Task: estimate the PBEsol+SOC result for AgCu2AsSe4 (P-42m).
Answer: density of states within about 0.2 eV of the Fermi energy 0.626 states/eV per atom

Q: What does r2SCAN+rVV10 give for TaMoAsP (Imm2, #44) (uniaxial [100] strain of +1.5%)?
A: The calculated band gap E$_g$ is 0.00 eV.